single Rh adatom at an Zn-substituted A-type step of Rh(111), with every second edge atom replaced by Zn / transition-state theory on r²SCAN+rVV10 with PBEsol's prefactor (remark: this method missed its lab check on barriers; the slab's magnetism may be an artefact; the added element's arrangement is assumed; the prefactor is assumed, and may be tenfold off) / rate constant k(25 °C) per path for descent of the step by the exchange mechanism: 1.8e+09 s⁻¹ / rate constant k(100 °C) per path for descent of the step by the exchange mechanism: 7.4e+09 s⁻¹ / rate constant k(250 °C) per path for descent of the step by the exchange mechanism: 3.7e+10 s⁻¹ / rate constant k(400 °C) per path for descent of the step by the exchange mechanism: 9e+10 s⁻¹
Ge(111) surface with each topmost Ge atom bonded to one H atom, etch step (*Ge)3GeH + H2O(g) → (*Ge)3Ge(OH) + H2(g) (H2O replacing H), 1.25 nm² cell / transition-state theory on HSE06-D3(BJ)//r²SCAN+rVV10 with a CCSD(T) cluster correction (remark: r2SCAN+rVV10 missed its lab check on barriers) / log₁₀ of the barrier-crossing rate (s⁻¹ per free site) from the gas phase at 25 °C and 1 Torr: -29.5 / log₁₀ of the barrier-crossing rate (s⁻¹ per free site) from the gas phase at 250 °C and 1 Torr: -15.6 / log₁₀ of the barrier-crossing rate (s⁻¹ per free site) from the gas phase at 600 °C and 1 Torr: -8.1 / log10 of the elementary-step rate constant in s⁻¹ from the adsorbed state at T = 25 °C: -22.9
a free-standing (110) film of 6 cation layers cut from tetragonal (P42/nmc) ZrO2, indexed on a 3.6 × 3.6 × 5.2 Å cell, with 2 HF taken up on each face per 26 Å² cell / r²SCAN+rVV10 (remark: not checked against measurements) / mean d(M–F_2c) at the surface: 2.21 angstrom / mean QTAIM charge of surface F with 2 nearest-neighbour cations: -0.78 e / mean cation–OH bond distance for 2-fold coordinated OH at the surface: 2.17 angstrom / mean net Bader charge of OH bridging 2 cations at the surface: -0.64 e
aqueous [SbCl₂(OH)₂]⁻ ion, seesaw, singlet / B3LYP-D4/C-PCM with no outer waters / min. bond length (Sb-Cl): 2.589 angstrom / Sb–Cl bond length (max): 2.702 angstrom / bond length R(Sb–OH): 2.032 angstrom
the first intermediate in the aqueous cleavage of the Si-N bond of Si(OH)2F-NHSiH3 (a cluster model of silicon nitride) by F⁻, 3 further explicit waters, etchant at 1 mol/L, associative path; at this point: adduct / ωB97M-V/SMD//B3LYP-D4 / Wiberg index of the scissile Si–N bond to the leaving group: 0.75 / intrinsic atomic orbital partial charge on the central silicon atom: 1.90 e / IAO atomic charge on the departing N atom: -1.19 e
bare Co(0001), HfCl4 adsorbed on a full inhibitor layer of butanethiol (bound by BuSH → C4H9S* + ½ H2; 6.1 per nm²), less one molecule per cell,, 1.47 nm² cell / r²SCAN+rVV10 / shortest Hf–H distance between the molecule and an inhibitor (Hf in the molecule, H in the inhibitor): 3.46 angstrom / precursor Hf height above the top non-hydrogen atom of the undisturbed layer: 1.9 angstrom / net QTAIM (Bader) charge of the adsorbed species: 0.00 e
Ga₂InAu₂ [P6₃/mmc], r2SCAN structure / PBEsol + Boltzmann transport with a constant mean free path (remark: the same calculation in r2SCAN missed its lab check) / ordinary Hall coefficient R0 at 295 K in a weak field parallel to a (negative for electron-like carriers): 0.295 ×10⁻¹⁰ m³/C / 295 K low-field ordinary Hall coefficient (B along c, electrons negative, holes positive): 0.508 ×10⁻¹⁰ m³/C / direction-averaged initial slope dρ_H/dB of the ordinary Hall resistivity at 295 K (negative if electron-like): 0.366 ×10⁻¹⁰ m³/C
BiPbPd₂ [Cm], r2SCAN structure, axes c < a < b / HSE06 + Boltzmann transport with a constant mean free path (remark: the same calculation in r2SCAN missed its lab check; the mean Hall coefficient's sign depends on the scattering that is assumed) / direction-averaged initial slope dρ_H/dB of the ordinary Hall resistivity at 295 K (negative if electron-like): 0.214 ×10⁻¹⁰ m³/C
GaInZnO₄ [R3m], iron-for-indium substitution, ordered model, charge +2, 3 unpaired electrons, no free-carrier scattering, 1e20 defects/cm³ / r²SCAN + T-matrix and Boltzmann transport (remark: this method missed its lab check on dopants that give free carriers; leaves out scattering by the defect's spin or reorientation; the change in the bonds probably reaches beyond the atoms calculated; the real, disordered material conducts heat much less well) / mode-averaged phonon scattering rate at 0.5 THz due solely to defect-induced mass disorder: 0.0040 ns⁻¹ / mode-averaged phonon scattering rate at 1 THz due solely to defect-induced mass disorder: 0.059 ns⁻¹ / mode-averaged phonon scattering rate at 1.5 THz due solely to defect-induced mass disorder: 0.31 ns⁻¹ / mode-averaged phonon scattering rate at 2 THz due solely to defect-induced mass disorder: 0.76 ns⁻¹ / mode-averaged phonon scattering rate at 3 THz due solely to defect-induced mass disorder: 11 ns⁻¹ / mode-averaged phonon scattering rate at 4 THz due solely to defect-induced mass disorder: 15 ns⁻¹
amorphous HfO2 with 6.7 OH per nm², F atom (in ClF, which has no bond to the surface; bonded to Cl; accepting an H bond from O) of reacted ClF3 (split into ClF (with no bond to the surface) and 2 × F (on Hf)), coverage 0.84 per nm² / r²SCAN on r²SCAN+rVV10 geometries (remark: one small patch, and a learned potential made the glass; other products may be lower; less sure, as electrons probably drifted into a level that the hole pulls down) / net Bader charge of the core-ionized fluorine atom, core-hole charge included: 0.08 e / ΔN_Bader of the adsorbate (core-hole state minus ground state, overestimates charge transfer): 0.31
the gas-phase dissociative ionization e⁻ + RuOCl → RuCl + O⁺ + 2 e⁻ / r²SCAN-D4//ωB97X-D3(BJ) (remark: not checked against measurements; a ground state's spin is unsure) / reaction threshold energy from thermochemistry at 0 K: 18.89 eV
Al [Fm3̄m], self-supporting film (orientation (111), thickness 2.99 nm), 13 atomic layers, 300 K, current along [10-1] / PBEsol on rescaled r²SCAN geometries (remark: not checked against measurements) / ballistic conductance per unit width for a Fermi level shift of -0.2 eV: 47.7 G₀/nm / ballistic conductance per unit width for a Fermi level shift of -0.1 eV: 45.1 G₀/nm / ballistic conductance per unit width for a Fermi level shift of +0.1 eV: 46.3 G₀/nm / ballistic conductance per unit width for a Fermi level shift of +0.2 eV: 48.5 G₀/nm
individual titanium adatom on the surface of monolayer 1T-HfS₂ / rev-vdW-DF2 (remark: the same calculation in r2SCAN+rVV10 missed its lab check on barriers) / lowest-barrier direction's hop activation energy: 1.152 eV
the 180° domain wall on (21-30) in wurtzite BeO, an IDB* with a kink every 2½ cells, whose step moves those kinks, at +2% biaxial strain across the polar axis / PBEsol (remark: not checked against measurements) / DW energy: 227.7 mJ/m² / ΔE‡ for a one-step displacement of the whole domain wall, per wall area: 164.5 mJ/m² / polarization difference across the domain wall: 235.9 μC/cm²
ligand-exchange pathway from InF₃ + Al(CH₃)₃ to In(CH₃)F₂ + Al(CH₃)₂F in the gas phase / r²SCAN-D4//ωB97X-D3(BJ) (remark: not checked against measurements) / heat of reaction ΔH at 298 K: -166.8 kJ mol⁻¹
RuSi [Pm3̄m], (100) slab, outer planes as cut: Si/Ru/Si/Ru at depths of 0.0/1.5/2.9/4.4 Å / rev-vdW-DF2 (remark: not checked against measurements) / surface formation energy (at mid-range chemical potentials): 3.03 J/m² / surface formation energy (Si-poor limit): 3.29 J/m² / surface formation energy (Si-rich limit): 2.76 J/m²
cleavage of H from the cyclic adsorbate cyclo[C(CH(CH₃)₂)CH₂CH₂CH(CH₃)CH₂CH₂]*, leaving cyclo[C(CH(CH₃)₂)CH₂CH₂CH(CH₃)CH₂CH]* and H*, on Ru(0001) / RPBE//rev-vdW-DF2 (remark: not checked against measurements) / ΔE of reaction with adsorbates at infinite separation: -0.72 eV
polar orthorhombic (Pca21) HfO₂ with Sr on 3.12% of the cation sites and compensating vacancies on 1.56% of the O sites, (001) film at +2% biaxial strain, one quasi-random Hf31SrO63 cell, single domain, axis 1 the long one and 3 along the polarization as counted from fluorite / LDA (remark: not checked against measurements) / piezoelectric stress constant e33: -2.00 C/m2 / piezoelectric stress constant e31: -2.19 C/m2 / piezoelectric stress constant e32: -1.70 C/m2 / piezoelectric stress constant e15: -0.44 C/m2 / piezoelectric stress constant e24: 0.47 C/m2
zincite (ZnO), oxygen vacancy paired with an oxygen vacancy, net spin 1 μB at charge +3 and 0 μB at charge +2 / r2SCAN (remark: one charge is never the lowest (negative U); the pair isn't bound at some charges; one charge would lose its carrier to a band; such barriers missed their lab check, and real ones can be far lower) / ΔEb for electron capture, q = +3 (classical, from potential energy curves along the configuration coordinate): 0.28 eV / classical activation energy for hole capture at charge +2, from the CC diagram: 0.55 eV
SiBr₃Cl* → SiBr₂Cl* + Br* on the Si-terminated TaSi₂(101̄2) surface / harmonic transition-state theory on rev-vdW-DF2 (remark: this method missed its lab check on barriers) / log10 of the forward rate coefficient in s⁻¹ at 200 °C: 9.3 / log10 of the forward rate coefficient in s⁻¹ at 300 °C: 9.9 / log10 of the forward rate coefficient in s⁻¹ at 400 °C: 10.3 / log10 kb (s⁻¹ per site, unit coverages) at 300 °C: -2.3 / log10 of the reactive uptake coefficient per gas-surface collision at T = 300 °C: -3.1
gas-phase AsHF fragmenting into AsH and atomic fluorine / r²SCAN-D4//ωB97X-D3(BJ) (remark: not checked against measurements) / bond dissociation energy at 0 K: 4.24 eV
solid Ti(C7H7)(C5H4Me) (C7H7 has SMILES C1=CC=C[CH-]C=C1), molecular crystal, space group P21/c, 4 formula units per primitive cell, hypothetical packing copied from the Zr analogue / r²SCAN-D4//rev-vdW-DF2 (remark: the same calculation in rev-vdW-DF2 missed its lab check on differences between like compounds) / energy of sublimation in the static-lattice approximation: 92.1 kJ mol⁻¹ / enthalpy change on sublimation at 298 K: 86.4 kJ mol⁻¹ / van der Waals (D4) contribution to the static-lattice sublimation energy: 54.5 kJ mol⁻¹
Al₃Ru₂ [I4/mmm], V_Ru-V_Al divacancy / r2SCAN (remark: this method missed its lab check on diffusion in compounds; a lower path may exist; uses lower magnetic states in which it wasn't relaxed) / migration barrier along c: 2.40 eV / Ea of diffusion along [001], formation energy included, stoichiometric material at 300 °C: 6.03 eV
B1 LuTe, r2SCAN structure / r²SCAN + Boltzmann transport with a constant relaxation time (remark: this method missed its lab check on Hall coefficients for a constant mean free path; without dispersion, so weakly bound layers or chains may lie too far apart; the lattice has imaginary phonons at 295 K in one or more functionals) / low-field ordinary Hall constant at 295 K (positive if hole-like): -2.45 ×10⁻¹⁰ m³/C